Computed values

Q: What does HSE06 hybrid DFT give for Fe substituting for Al (FeAl) in D0c Pt<sub>3</sub>Al (1 in 8) (remark: doubtful)?
A: The net spin magnetisation per cell is 5.069 Bohr magnetons.